{"compound": "N1 Nb1", "space_group": "Fm-3m, no. 225", "system": "[100] compression with full transverse and shear relaxation", "method": "r2SCAN meta-GGA", "remark": "in r2SCAN the structure is unstable, or nearly so, even before it's strained", "Nb-N bond length (most elongated or least shortened bond) under a compressive strain of 10% [Å]": 2.258, "Nb-N bond length (most elongated or least shortened bond) under a compressive strain of 12% [Å]": 2.275, "Nb-N bond length (most elongated or least shortened bond) under a compressive strain of 14% [Å]": 2.295, "Nb-N bond length (most elongated or least shortened bond) under a compressive strain of 16% [Å]": 2.313, "Nb-N bond length (most elongated or least shortened bond) under a compressive strain of 18% [Å]": 2.346, "Nb-N bond length (most elongated or least shortened bond) under a compressive strain of 20% [Å]": 2.384}